{"compound": "AlCrP₂S₆", "system": "2D slab", "method": "GGA-PBEsol", "workfunction [eV]": 4.2}